Simulation summary

| compound | symmetry | functional | result |
|---|---|---|---|
| SrGeO4H2 | I-42d | r2SCAN | principal component of the electric field gradient at the hydrogen site 0.29 ×10²¹ V/m²; hydrogen electric field gradient (EFG) asymmetry parameter 0.32; modulus of the hydrogen nuclear quadrupole coupling e²Qq/h 0.020 MHz; maximum hydrogen nuclear quadrupole resonance (NQR) frequency 0.017 MHz |
| tetragonal EuIr₄In₂Ge₄ | I4̄2m, No. 121 | r2SCAN | In 5s orbital occupancy per atom 1.2; occupied In 5s band center relative to the valence band maximum -5.78 eV; In 5p orbital occupancy per atom 1.8; occupied In 5p band center relative to the valence band maximum -4.00 eV; Ge 4s orbital occupancy per atom 1.4; occupied Ge 4s band center relative to the valence band maximum -9.24 eV |
| cubic Ni₃FeTe₄ | P4̄3m, No. 215 | r2SCAN | volume per atom 22.7 Å3/atom |
| CaCu6Sn6 | Immm | r2SCAN | CIELAB lightness 87; CIELAB a* -1; CIE 1976 b* coordinate 2; C* (CIELAB color) 2 |
| tetragonal Ba₂Rh₄InSb₃ | P4̄m2, No. 115 | r2SCAN | computed bandgap 0.00 eV |
| tetragonal NbPd₉Zn₂ | P4/mmm, No. 123 | r2SCAN | Nb 4d orbital occupancy per atom 3.9; centroid of the occupied Nb 4d PDOS (E_F = 0) -3.25 eV; Pd 4d orbital occupancy per atom 9.3; centroid of the occupied Pd 4d PDOS (E_F = 0) -2.80 eV; Zn 3d orbital occupancy per atom 10; centroid of the occupied Zn 3d PDOS (E_F = 0) -6.87 eV |
| monoclinic Pt₂TiS₆ | C2/m, No. 12 | r2SCAN+rVV10 | Pt 5d orbital occupancy per atom 8.2; occupied Pt 5d band center relative to the valence band maximum -4.29 eV; Ti 3d orbital occupancy per atom 2.5; occupied Ti 3d band center relative to the valence band maximum -3.13 eV; S 3p orbital occupancy per atom 4.4; occupied S 3p band center relative to the valence band maximum -3.21 eV |
| monoclinic La₂AgIn₂ | C2/m, No. 12 | r2SCAN | hyperbolic window width 0.00 eV; average interband dielectric loss factor ε″ over the 800–2500 nm band 32 |